{"compound": "dititanium nitride (Ti2N)", "space_group": "P42/mnm", "system": "boron trapped by the nitrogen vacancy, boron with 6 Ti in its first coordination shell", "method": "r2SCAN", "shortest B-Ti distance [Å]": 2.13, "distance of B from the nearest ideal N site (a vacated one) [Å]": 0.00}